Calculated properties

a free-standing (100) film of 4 cation layers cut from polar orthorhombic (Pca21) HfO2, polar axis c, with 2 H2O taken up on each face per 25 Å² cell / PBEsol on r²SCAN+rVV10 geometries (remark: the same calculation in r2SCAN+rVV10 missed its lab check) / surface energy (mean of both faces, relative to the crystal and free H2O at 0 K): -0.18 J/m²